First-principles data

When LuPtP (F-43m) is calculated with HSEsol, the calculated band gap is 0.00 eV.
We ran r2SCAN meta-GGA on the (011) surface of RuWB6 (Imm2) and found that its surface energy σ is 3.18 J m-2.